Calculated properties

Task: estimate the DFT-PBEsol result for scheelite-type LuVO4 (I41/a) (+3% shear strain between [100] and [001]).
Answer: ε(0) 17.0

Q: What does DFT-PBEsol give for ordered BaMgSe$_{0.5}$S$_{1.5}$ (Pmm2, orthorhombic)?
A: The ε(0) is 14.1.

Q: What does DFT (r2SCAN) give for ordered Mg$_{0.5}$Hg$_{0.25}$Zn$_{0.25}$Te$_{0.25}$S$_{0.75}$ (Cm, monoclinic)?
A: The ε(0) is 10.4.

Task: estimate the PBEsol+D3(BJ)-ATM result for CsRbTe (P4/nmm) (+1.5% biaxial strain in the (001) plane).
Answer: ε(0) 5.8

Task: estimate the DFT-PBEsol result for AcCsS$_2$ (P6$_3$/mmc, hexagonal).
Answer: ε(0) 11.8

Q: What does DFT-PBEsol give for Cl$_4$K$_2$S (I4/mmm, tetragonal)?
A: The ε(0) is 7.8.

Q: What does r²SCAN+D3(BJ)-ATM give for ILa$_3$O$_4$ (P4/mmm, tetragonal)?
A: The ε(0) is 16.9.

Q: What does DFT-PBEsol give for As$_2$GeO$_5$ (Cmc2$_1$, orthorhombic)?
A: The ε(0) is 10.8.

Task: estimate the DFT (r2SCAN) result for At$_2$Cl$_2$Cs$_2$Pb (I4/mmm, tetragonal).
Answer: ε(0) 10.9

Q: What does DFT-PBEsol give for CdF$_6$RbY (P312, trigonal)?
A: The ε(0) is 6.0.

Q: What does DFT-PBEsol give for CdZn5SSe5 (Pm) (remark: doubtful)?
A: The ε(0) is 10.4.

Task: estimate the DFT-PBEsol result for CaRb$_2$Te$_4$Th (P2/m, monoclinic).
Answer: ε(0) 11.7